Computed values

C6H10N4O in P-1, at 1 GPa; DD-RSH-CAM; calculated smallest direct gap 7.242 eV
cubic Be₃MgSe₄ in No. 215; r²SCAN; bulk modulus 71 GPa
Nb6AlGa in Pm-3, on the lattice of Nb6AlSn; optB86b-vdW; density of states within about 0.2 eV of the Fermi level 1.532 states/eV per atom
trigonal Zn₄Mg₄S₇Se in No. 156; TASK; electron effective mass 0.28 m_e
triclinic C₁₆H₄F₆P₂Te₂ in No. 2; r2SCAN+D3(BJ); shear modulus (Hill average) 5.24 GPa; Young's modulus (Hill average) 13.51 GPa; Poisson's ratio (Hill average) 0.288
stannite-type ZnCu₂GeS₄; r²SCAN; volume 18.5 Å³/atom
cubic Ni₃SrO₄ in No. 223, lattice fixed to that of CaNi₃O₄; PBEsol+DMFT; largest lasting moment of a d shell in the paramagnet 1.799 μB; largest instantaneous moment of a d shell 1.860 μB
orthorhombic TiMoZrHfO₈ in No. 16, uniaxial [010] strain of +1.6%; r²SCAN; largest spin moment on one atom 1.191 μB; energy relative to the unstrained cell 2.320 meV/atom; uniaxial stress, positive in tension 4.264 GPa